Simulation summary

When electron ionization of gaseous BeI with loss of a neutral iodine atom to leave Be⁺ + 2e⁻ is calculated with B2GP-PLYP-D3(BJ)//ωB97X-D3(BJ) (remark: not checked against measurements), the thermochemical threshold energy at 0 K is 11.35 eV. When the gas-phase electron-impact dissociative ionization GaHI2 + e⁻ → I⁺ + GaHI + 2e⁻ is calculated with CCSD(T)//ωB97X-D3(BJ) (remark: not checked against measurements), the thermochemical threshold energy at 0 K is 13.27 eV. When the gas-phase electron-impact dissociative ionization C2H5 + e⁻ → H⁺ + C2H4 + 2e⁻ (parent molecule: ethyl radical) is calculated with PBE0-D3(BJ)//ωB97X-D3(BJ) (remark: not checked against measurements), the thermochemical threshold energy at 0 K is 15.30 eV. We ran PBE0-D3(BJ)//ωB97X-D3(BJ) on gas-phase negative ion formation via e⁻ + SiHF3 → SiHF2⁻ + F (remark: not checked against measurements) and found that its thermochemical threshold energy at 0 K is 5.11 eV. When the gas-phase ion-pair formation e⁻ + SiMe(NHMe) → Si(NHMe)⁺ + CH3⁻ + e⁻ is calculated with PBE0-D3(BJ)//ωB97X-D3(BJ) (remark: not checked against measurements), the thermochemical threshold energy at 0 K is 9.85 eV. We ran CCSD(T)//ωB97X-D3(BJ) on the gas-phase ion-pair formation e⁻ + SnCl2(NCMe) → SnCl(NCMe)⁺ + Cl⁻ + e⁻ (NCMe: acetonitrile) (remark: not checked against measurements) and found that its thermochemical threshold energy at 0 K is 6.44 eV. When the gas-phase dissociative ionization e⁻ + BH2I → BH2⁺ + I + 2 e⁻ is calculated with r2SCAN-D4//ωB97X-D3(BJ) (remark: not checked against measurements), the thermochemical threshold energy at 0 K is 12.18 eV. When the gas-phase dissociative ionization e⁻ + HfBr3 → HfBr2⁺ + Br + 2 e⁻ is calculated with PBE0-D3(BJ)//ωB97X-D3(BJ) (remark: not checked against measurements), the thermochemical threshold energy at 0 K is 11.85 eV. We ran B2GP-PLYP-D3(BJ)//ωB97X-D3(BJ) on the gas-phase dissociative ionization e⁻ + Sb(OMe) → Sb⁺ + OCH3 + 2 e⁻ (remark: not checked against measurements; an atom's spin-orbit lowering may be too small) and found that its thermochemical threshold energy at 0 K is 11.12 eV. When the gas-phase ion-pair formation e⁻ + MoO2Cl(OiPr) → MoO2Cl⁻ + OiPr⁺ (rearranged) + e⁻ is calculated with r2SCAN-D4//ωB97X-D3(BJ) (remark: not checked against measurements; a ground state's spin is unsure), the thermochemical threshold energy at 0 K is 7.68 eV. We ran B2GP-PLYP-D3(BJ)//ωB97X-D3(BJ) on the gas-phase dissociative ionization e⁻ + MoCp2(NH2)2 → MoCp2(NH2) + NH2⁺ + 2 e⁻ (remark: not checked against measurements) and found that its thermochemical threshold energy at 0 K is 13.24 eV. When the gas-phase dissociative ionization e⁻ + Mo(NtBu)Me → Mo(NtBu) + CH3⁺ + 2 e⁻ is calculated with r2SCAN-D4//ωB97X-D3(BJ) (remark: not checked against measurements; a ground state's spin is unsure), the thermochemical threshold energy at 0 K is 13.28 eV. We ran PBE0-D3(BJ)//ωB97X-D3(BJ) on the gas-phase dissociative ionization e⁻ + GaH3(SMe2) → GaH3⁺ (as loosely held pieces) + Me2S + 2 e⁻ (remark: not checked against measurements) and found that its thermochemical threshold energy at 0 K is 10.88 eV. We ran CCSD(T)//ωB97X-D3(BJ) on dissociative electron attachment to gas-phase FeBr(CO) yielding Br⁻ and Fe(CO) (remark: not checked against measurements; a ground state's spin is unsure) and found that its thermochemical threshold energy at 0 K is 1.11 eV. When dissociative electron attachment to gas-phase MoH5 yielding H⁻ and MoH4 is calculated with PBE0-D3(BJ)//ωB97X-D3(BJ) (remark: not checked against measurements), the thermochemical threshold energy at 0 K is 1.45 eV. We ran r2SCAN-D4//ωB97X-D3(BJ) on the gas-phase ion-pair dissociation e⁻ + MoCl(OH) → Mo(OH)⁺ + Cl⁻ + e⁻ (remark: not checked against measurements) and found that its thermochemical threshold energy at 0 K is 8.42 eV. When SeCl⁻ formation through loss of neutral SiH3 in DEA to gaseous Se(SiH3)Cl is calculated with CCSD(T)//ωB97X-D3(BJ) (remark: not checked against measurements), the thermochemical threshold energy at 0 K is 0.54 eV. When the gas-phase ion-pair formation e⁻ + Fe(CO)3(OH2) → Fe(CO)2(OH2)⁻ (as loosely held pieces) + CO⁺ + e⁻ is calculated with ωB97M-V//ωB97X-D3(BJ) (remark: not checked against measurements; a ground state's spin is unsure; spin-contaminated), the thermochemical threshold energy at 0 K is 14.85 eV. When gas-phase formation of a rearranged SiH3O⁺ ion via e⁻ + (SiH3)2O → SiH3 + SiH3O⁺ + 2e⁻ is calculated with PBE0-D3(BJ)//ωB97X-D3(BJ) (remark: not checked against measurements), the thermochemical threshold energy at 0 K is 11.49 eV. We ran CCSD(T)//ωB97X-D3(BJ) on the gas-phase dissociative ionization e⁻ + InH(NEtMe) → In(NEtMe)⁺ + H + 2 e⁻ (remark: not checked against measurements) and found that its thermochemical threshold energy at 0 K is 7.93 eV. We ran CCSD(T)//ωB97X-D3(BJ) on the gas-phase dissociative electron attachment e⁻ + BMe2(NH2) → BMe2⁻ + NH2 (remark: not checked against measurements) and found that its thermochemical threshold energy at 0 K is 5.64 eV. We ran ωB97M-V//ωB97X-D3(BJ) on the gas-phase electron-impact dissociative ionization Ga(PH3) + e⁻ → PH3⁺ + Ga + 2e⁻ (remark: not checked against measurements) and found that its thermochemical threshold energy at 0 K is 9.98 eV. We ran ωB97M-V//ωB97X-D3(BJ) on the gas-phase ion-pair formation e⁻ + Y(NH2)2 → Y(NH2)⁺ + NH2⁻ + e⁻ (remark: not checked against measurements) and found that its thermochemical threshold energy at 0 K is 8.99 eV. We ran r2SCAN-D4//ωB97X-D3(BJ) on the gas-phase dissociative electron attachment e⁻ + TiF(OH) → Ti(OH) + F⁻ (remark: not checked against measurements; a ground state's spin is unsure) and found that its thermochemical threshold energy at 0 K is 3.31 eV.